DFT results

pristine bixbyite Y₂O₃(111) surface, top Y atom (originally bonded to 5 O) carrying 3 Cl and 1 CH3CN (the surface has 3 H on its O atoms), 1.94 nm² surface cell
functional: r2SCAN+rVV10
remark: a state may be metastable
QTAIM charge of the Y atom: 2.20 e
Q_Bader(ligands, total): -2.41 e
Δz of the Y atom (positive outward): 0.82 Å
shortest Y–surface bond length: 2.14 Å
remaining back-bond count of the Y atom to the surface: 3

H-covered AlN(0001̄) surface, neutral Y atom on Al's site, top layer 75% H-covered, surface cell of 1.00 nm²
functional: r2SCAN+rVV10
remark: charges from the smooth valence density
Bader charge of the Y atom (in the second atomic layer): 2.00 e
Bader charge of the Y atom (in the sixth atomic layer): 1.96 e